Calculated properties

Within r²SCAN, a Ga atom (bonded to 4 O; 3.59 Å from the defect) at interstitial H (charge -1; as H on metal; nearest metals Ga at 1.6 Å, Ga at 3.3 Å, Zn at 3.5 Å, Zn at 3.5 Å and Ga at 3.6 Å) in amorphous InGaZnO4 with a low mass density of 4.75 g cm⁻³ (remark: not checked against measurements; a learned potential made the glass; usually not the lowest form at this charge; includes a lasting rearrangement of the glass; without the cell's charged background, about 0.2 eV higher per unit of positive charge; with the core hole its sign may differ) is found to have an initial-state contribution to the Ga 1s binding energy shift from the average over Ga atoms in the defect-free film of 0.26 eV and a Ga 1s binding energy shift without final-state effects, relative to the same atom in the absence of the defect of 0.00 eV.